{"compound": "CoCuCr2O8", "space_group": "C2/m", "method": "PBEsol", "strong optical absorption onset E_onset at 10 μm⁻¹ [eV]": 0.633, "index of refraction n for 589 nm light": 2.735, "optical extinction coefficient at a wavelength of 589 nm": 1.482, "index of refraction n for 193 nm light": 1.623}
{"compound": "Rh3PdLa4", "space_group": "Cm, monoclinic", "method": "r2SCAN", "mean interatomic distance between rhodium and its 9 nearest neighbouring atoms [angstrom]": 3.041, "mean interatomic distance between palladium and its 9 nearest neighbouring atoms [angstrom]": 3.048}
{"compound": "Hf3VS2Se6", "space_group": "Cm", "method": "rVV10", "N(E) within ~0.4 eV of E_F [states/eV per atom]": 0.376, "spin polarization P close to the Fermi level [%]": 68.21, "maximum atom-resolved spin moment [Bohr magnetons]": 1.224}
{"compound": "Ga2Cu3Y", "space_group": "Cmmm, orthorhombic", "method": "r2SCAN", "unit-cell edge length a [angstrom]": 5.193, "b [angstrom]": 8.726, "length of lattice vector c [angstrom]": 4.092}
{"compound": "SnTiS4 (110) surface", "space_group": "Imma, orthorhombic", "system": "d_slab = 5.0 Å", "method": "r2SCAN", "ionization energy [eV]": 6.3}
{"compound": "wurtzite BeO", "space_group": "P63mc", "system": "P substituting for O, 1 in 36", "method": "r2SCAN+D3(BJ)", "total magnetic moment per cell [Bohr magnetons]": 1, "maximum atom-resolved spin moment [Bohr magnetons]": 0.340}
{"compound": "SnMgSi2O6 (001) surface", "space_group": "C2/c, monoclinic", "system": "d_slab = 5.1 Å", "method": "PBEsol", "surface energy per unit area [J/m²]": 0.6}
{"compound": "ordered Cd0.2Hg0.8Te", "space_group": "Cm, monoclinic", "system": "Ga at the Hg position (GaHg) (site 2 of 2), site fraction 1/12", "method": "optB86b-vdW", "remark": "doubtful: it includes the strain energy of another functional's geometry", "energy of substitution [eV]": 0.0}